{"formula": "Cu2S", "sg": "Cmcm, No. 63", "case": "element: Cu, temperature: 600, vacancies: 0", "xc": "PET-MAD, by classical dynamics", "base-10 logarithm of the tracer self-diffusion coefficient of copper (or an upper bound on it) in the perfect lattice at 600 K, from molecular dynamics with a universal machine-learning potential [cm²/s]": -4.98, "activation energy of copper self-diffusion in the pristine crystal from universal-potential molecular dynamics [eV]": 0.19}